| crystal | system | method | remark | initial-state O 1s binding-energy shift (relative to its element's mean in the defect-free film) [eV] | initial-state O 1s binding-energy shift (relative to the same atom without the defect) [eV] |
|---|---|---|---|---|---|
| low-density amorphous structure of InGaZnO4 at 5.24 grams per cubic centimetre | O atom (bonded to 1 In and 2 Ga; 3.78 Å from the defect) at interstitial H (charge +1; as a hydroxyl; nearest metals Ga at 2.3 Å, Zn at 2.6 Å, Zn at 2.8 Å, Ga at 3.3 Å and In at 3.5 Å) | DFT (r2SCAN) | not checked against measurements; a learned potential made the glass; without the cell's charged background, about 0.2 eV higher per unit of positive charge; with the core hole its sign may differ | 0.34 | 0.18 |